First-principles data

Calculations on PKU-5 (Al4B6O15) with r2SCAN+rVV10 yield an average volume per atom of 9.7 A^3/atom.
With PBEsol, we obtain for trigonal CsLuSc2Zr2N6 (No. 164) a computed direct band gap of 1.23 eV.
Calculations on orthorhombic BaVO2(SeO3)F (No. 61) with r2SCAN yield a G of 24 GPa and an E-modulus of 61 GPa.
Calculations on tetragonal TlAgMgHgS4 (No. 82) with r2SCANh yield a formation enthalpy of -0.59 eV per atom.
Calculations on the (210) surface plane of monoclinic Co2SiP (No. 14) with PET-MAD, on structures that it relaxed and DFT didn't (remark: on (210), with the saddle 0.57 eV below the gas) yield a MLIP activation barrier Ea for H2O dissociation from the gas phase at MLIP-optimized geometries of 0.00 eV.
With r2SCAN+rVV10, we obtain for the (10-12) surface plane of hexagonal Ca5As3 (No. 193) a γ_surf of 0.79 J/m².
With LAK, we obtain for triclinic Mg11Be12Al3Si23P47 (No. 1) a formation enthalpy of -0.42 eV per atom.
Calculations on triclinic Sr16Ca8Ti23TeO72 (No. 1) with HSE06 yield a computed Eg^SOC of 1.99 eV.
With r2SCAN, we obtain for the (112) surface of LiPt4CuZnAl (P4/mmm) (remark: on (112), O next to Al and Cu, H to Cu and Pt) a r2SCAN dissociative adsorption energy of H2O (adjacent fragments) of -0.62 eV.
Calculations on orthorhombic Ti3GeSi2 (No. 63) with r2SCAN yield an average volume per atom of 15.1 A^3/atom.
Calculations on F on O's site in As2O3 (Pccn) with r2SCAN+rVV10, against HSE06's band edges yield an EC − ED of the dopant of 1.45 eV and a deepest defect level measured from the nearest band edge of 1.45 eV.
With r2SCAN, we obtain for orthorhombic Mg3Mn2Te5 (No. 44) a magnetization M of 0.00 μ_B/atom.
With r2SCAN, we obtain for trigonal Cu2HfS3 (No. 159) a compression modulus of 93 GPa.
With r2SCAN+rVV10, we obtain for CsSc17Hf5Se24S12 (P2/m) a ⟨γ⟩_Wulff of 0.25 J/m², a Wulff area ratio A_{hkl}/A_total for the dominant form of 74 %, a flatness of the minimum-surface-energy crystal shape of 5.31, an elongation of the equilibrium morphology of 1.12, a particle sphericity from the Wulff construction of 0.57 and an energy of formation of a 5 nm nanocrystal of -1.833 eV per atom.
With HSE06, we obtain for triclinic Ba12Sr5ZnU6O36 (No. 2) (no spin) a formation enthalpy of -3.15 eV per atom.
Calculations on the (10-10) surface plane of hexagonal Ti3SnN2 (No. 194) with r2SCAN yield a γ_surf of 1.36 J/m².
Calculations on triclinic ordered Na0.5Li0.5CaMnV2P3O12 (No. 1) with r2SCAN+U yield an E-modulus of 122 GPa.
With r2SCAN, we obtain for monoclinic La4Ni3Ir (No. 6) a compression modulus of 62 GPa.
With r2SCAN+rVV10, we obtain for a neutral vacant sulfur site (VS) in rhombohedral MgZrS3 (No. 148) a change in net spin moment caused by a single vacancy of 0.42 μ_B.
With r2SCAN+rVV10, we obtain for tetragonal CsHf6Si10Te2 (No. 115) a compression modulus of 98 GPa.
Calculations on a neutral vacant oxygen site (VO) in II-Ni4Nb2O9 (O-rich) with r2SCAN+U yield a ΔEf of 5.24 eV.
With r2SCAN, we obtain for hexagonal YRhIn (No. 189) a calculated density of 8.02 g/cm3, a decomposition energy (negative if stable) of 5 meV/atom, an energy of cohesion of 4.82 eV per atom and a Fermi-level density of states of 0.60 per eV per atom.
With r2SCAN, we obtain for orthorhombic Nb6ZnC3Sb2 (No. 63) a compression modulus of 178 GPa.
Calculations on Fe3AlN4 (P-4m2) with r2SCAN yield a compression modulus of 181 GPa.
Calculations on orthorhombic Cs2CuInBi2 (No. 72) with r2SCAN+rVV10 yield an average volume per atom of 35.8 A^3/atom.
With r2SCAN, we obtain for orthorhombic ZrGa4 (No. 65) a computed band gap Eg of 0.00 eV.
Calculations on the (0001) surface plane of hexagonal HfPtGe (No. 186) with r2SCAN (remark: may be polar) yield a γ_surf of 1.61 J/m².
Calculations on MgCd3S4 (Pmn21) with r2SCAN+rVV10 yield a formation enthalpy of -1.01 eV per atom.
With r2SCAN+rVV10, we obtain for monoclinic Ca3Pb2SnTe6 (No. 12) a computed band gap Eg of 1.63 eV.
Calculations on tetragonal WTcIr2 (No. 123) with r2SCAN, from the Fermi surface yield an average plasma frequency of 6.30 eV.
Calculations on rhombohedral Na8Bi7SbO24 (No. 146) with HSE06 yield an average volume per atom of 14.2 A^3/atom.
Experiment gives PbO (Pbcm) a band gap of 2.67 eV (orthorhombic, 300 K, indirect). Calculations on massicot (lead monoxide) with HSE06+D3 yield a computed band gap Eg of 2.94 eV.